Computed values

1. Co2SiGe (space group C2/m), 2 + 2 superlattice: DFT-r2SCAN average distance d_avg from Ge to the 6 nearest atoms 2.367 angstrom, average distance d_avg from Si to the 6 nearest atoms 2.390 angstrom